According to HISS, CoNi3Cu2Sn2 (Fmmm) (at 6 GPa) has an average DOS within approximately ±0.2 eV of the Fermi level of 0.210 states/eV per atom.
At the HSE12 level, cubic Ni3CuN (Pm-3m, #221) shows an average DOS within approximately ±0.2 eV of the Fermi level of 0.397 states/eV per atom.
According to optB86b-vdW, rhombohedral YTi2 (R-3m, #166) (on the lattice of YSc2) has an average DOS within approximately ±0.2 eV of the Fermi level of 1.796 states/eV per atom and a mean magnitude of the group velocity on the Fermi surface of 1.796 10⁵ m/s.
At the SG4 level, rhombohedral ordered In0.75Ga0.25P0.5Sb0.5 (R3m, #160) (+3.6% biaxial strain in the (0001) plane, other dimensions held) shows an average DOS within approximately ±0.2 eV of the Fermi level of 0.045 states/eV per atom, a strain energy of 27.18 meV/atom and a mean in-plane stress σ∥ (positive = tensile) of 3.989 GPa.
According to PBEsol+SOC, monoclinic CsVS2 (C2/c, #15) has an average DOS within approximately ±0.2 eV of the Fermi level of 0.626 states/eV per atom, a largest local magnetic moment (spin contribution) of 0.476 μ_B and a max. abs. orbital moment on a single atom of 0.003 μ_B.
At the r2SCAN+SOC level, hexagonal Mo3N (P6322, #182) shows an average DOS within approximately ±0.2 eV of the Fermi level of 0.651 states/eV per atom.
According to HSE06, tetragonal SrRhGa (P4/nmm, #129) (+1.5% biaxial strain in the (001) plane, other dimensions held) has an average DOS within approximately ±0.2 eV of the Fermi level of 0.152 states/eV per atom, a strain energy of 5.168 meV/atom and a mean in-plane stress σ∥ (positive = tensile) of 2.325 GPa.
At the r2SCAN+SOC level, tetragonal La3CuN3 (P4/mmm, #123) shows an average DOS within approximately ±0.2 eV of the Fermi level of 0.203 states/eV per atom.
According to WC, cubic SrAu5 (F-43m, #216) (remark: doubtful) has an average DOS within approximately ±0.2 eV of the Fermi level of 0.348 states/eV per atom.
According to LDA, tetragonal ScPt3Al2 (P4/mmm, #123) has an average DOS within approximately ±0.2 eV of the Fermi level of 0.453 states/eV per atom.
According to SCAN, trigonal Ti2Ru (P-3m1, #164) has an average DOS within approximately ±0.2 eV of the Fermi level of 0.618 states/eV per atom, a spin polarization near the Fermi level of 5.56 % and a largest local magnetic moment (spin contribution) of 1.211 μ_B.
According to HSE06, MgNb2Ni3 (P4/mmm) (-1.6% biaxial strain in the (001) plane) has an average DOS within approximately ±0.2 eV of the Fermi level of 0.411 states/eV per atom, a strain energy of 6.392 meV/atom and a mean in-plane stress σ∥ (positive = tensile) of -4.905 GPa.
At the r2SCAN level, LaCuO3 (R-3c) shows an average DOS within approximately ±0.2 eV of the Fermi level of 0.256 states/eV per atom.
According to PBEsol, rhombohedral Ga3Al2N4P (R3m, #160) (+0.5% biaxial strain in the (10-10) plane) has an average DOS within approximately ±0.2 eV of the Fermi level of 0.068 states/eV per atom, a strain energy of 0.636 meV/atom and a mean in-plane stress σ∥ (positive = tensile) of 1.621 GPa.
At the HSE06 level, rhombohedral V2WC2 (R3m, #160) shows an average DOS within approximately ±0.2 eV of the Fermi level of 0.522 states/eV per atom.
At the PBEsol level, WC-type tantalum(III) nitride (-1.5% biaxial strain in the (10-10) plane) shows an average DOS within approximately ±0.2 eV of the Fermi level of 0.033 states/eV per atom, a strain energy of 12.68 meV/atom and a mean in-plane stress σ∥ (positive = tensile) of -13.14 GPa.
According to PBEsol, beta1-trinickel silicide (+1% uniaxial strain along [110]) has an average DOS within approximately ±0.2 eV of the Fermi level of 0.555 states/eV per atom, a mean magnitude of the group velocity on the Fermi surface of 1.508 10⁵ m/s, a strain energy of 0.981 meV/atom and a σ (uniaxial, tension positive) of 3.009 GPa.
At the PBEsol level, hexagonal BaIn5 (P6/mmm, #191) shows an average DOS within approximately ±0.2 eV of the Fermi level of 0.504 states/eV per atom, an isotropically averaged Drude plasma energy of 5.317 eV, a free-carrier plasma energy in the ab plane of 6.019 eV, an intraband plasma frequency ωp (E ∥ c) of 3.517 eV, a product of resistivity and electron mean free path, averaged over directions of 14.23 10⁻¹⁶ Ω m² and an ab-plane ρ × λ of 11.53 10⁻¹⁶ Ω m².
According to HSEsol, rhombohedral ZrTe2 (zirconium(IV) telluride) (R-3m, #166) (at 1.5 GPa) has an average DOS within approximately ±0.2 eV of the Fermi level of 0.186 states/eV per atom and a mean magnitude of the group velocity on the Fermi surface of 5.273 10⁵ m/s.
At the HSE12s level, tetragonal Pd3CuZn2 (P4/mmm, #123) shows an average DOS within approximately ±0.2 eV of the Fermi level of 0.229 states/eV per atom.
At the LDA level, hexagonal HfNiP (P63/mmc, #194) shows an average DOS within approximately ±0.2 eV of the Fermi level of 0.526 states/eV per atom.
According to r2SCAN-L, orthorhombic Ag3Bi (Pmmn, #59) has an average DOS within approximately ±0.2 eV of the Fermi level of 0.346 states/eV per atom.
At the r2SCAN level, cubic TaRu3 (Pm-3m, #221) shows an average DOS within approximately ±0.2 eV of the Fermi level of 1.049 states/eV per atom, a mean magnitude of the group velocity on the Fermi surface of 5.102 10⁵ m/s, an isotropically averaged Drude plasma energy of 7.973 eV and a product of resistivity and electron mean free path, averaged over directions of 4.970 10⁻¹⁶ Ω m².
According to r2SCAN+rVV10, cubic TaNi5 (F-43m, #216) (+2.4% uniaxial strain along [111], other dimensions held) has an average DOS within approximately ±0.2 eV of the Fermi level of 0.729 states/eV per atom.